First-principles data

[r2SCAN+D3(BJ)] K2SrSnBr6 in R3, neutral Br vacancy (site 2 of 2), 30-atom cell: total spin moment per cell = 1 Bohr magnetons, largest atomic spin magnetic moment = 0.357 Bohr magnetons
[r2SCAN+SOC] PtAu in P63/mmc, (10-10) surface, 14.5 Å film: calculated band-gap energy = 0.00 eV [measured: bulk Au0.5Pt0.5 (alloy): band gap = 0 eV (metallic, no gap)]
[LDA+U] CdI2-type cobalt(II) bromide, isolated sheet, 4 layers: total magnetic moment per atom = 1.00 Bohr magnetons per atom
[r2SCAN] monoclinic Cs2Na3LiAs2 in Pm, Pb-on-Na substitution (next to 3 As, 1 Li and 2 Na), 1 in 12: cell parameter a = 6.899 Å, unit cell dimension b = 5.025 Å, c = 7.566 Å, average distance from the impurity site to the 6 nearest atoms = 3.064 Å, volume change per atom = 1.496 %
[HSE06] monoclinic PdNi7Ge2Si6 in Pm, neutral antisite Ge on the Ni sublattice (next to 2 Ni, 2 Pd and 6 Si), 32-atom cell, from the pure elements (remark: doubtful: it includes the strain energy of another functional's geometry): formation energy = 3.18 eV
[PBEsol] orthorhombic SnSi3C2Ge2 in Fmm2: average volume per atom = 16.3 Å³ per atom
[PBEsol] Ga5Al2P4Sb3 in Cm, Ge substituting for Sb (site 2 of 3), 1 in 9 (remark: doubtful): total spin moment per cell = 0.348 Bohr magnetons, largest atomic spin magnetic moment = 0.032 Bohr magnetons
[PET-OMat-S (machine-learned potential)] monoclinic ordered Mo0.875W0.125N in C2/m: Hill-averaged shear modulus GH = 201.7 GPa, VRH-averaged elastic modulus E = 509.3 GPa, Γ-point frequency of the computational cell's topmost phonon branch = 598.4 cm⁻¹, ΔE_mix vs. P63/mmc MoN and P63/mmc WN = 8.466 meV per atom, VRH Poisson's ratio = 0.263, longitudinal wave velocity of the polycrystalline aggregate = 7.941 km/s
[r2SCAN] rhombohedral HfNi4Al3 in R-3m, neutral antisite Ni on the Hf sublattice, 32-atom cell, from the pure elements: formation energy = 1.17 eV
[rev-vdW-DF2] orthorhombic Sr2NiSi3 in Pmm2, Cu-on-Ni substitution, 1 in 4: density of states within about 0.4 eV of the Fermi energy = 0.404 states/eV per atom
[r2SCAN] Mg2Sc3Ni2 in Cmmm: total magnetic moment per atom = 0.08 Bohr magnetons per atom
[PBEsol] monoclinic Cd2Hg3STe4(010) surface in Cm, 9.0 Å film: ionization potential = 5.17 eV
[r2SCAN+D3(BJ)] YInI6 in C2, sheet, 3 layers: CBM depth below vacuum = 4.67 eV
[HSE12] WMoGe4, (110) film, about 9 Å thick, with V for the outermost Mo (remark: doubtful): work function Φ = 4.47 eV
[HSE06] tetragonal ordered Sn0.25Si0.75 in P-4m2, Ga-on-Sn substitution (site 2 of 2), 1 in 6: calculated energy gap between occupied and unoccupied states = 0.000 eV
[r2SCAN+D3(BJ)-ATM+SOC] LiGaSi in F-43m, (110) surface, 4.1 Å film (remark: doubtful: it includes the strain energy of another functional's geometry): surface energy = 0.99 J/m²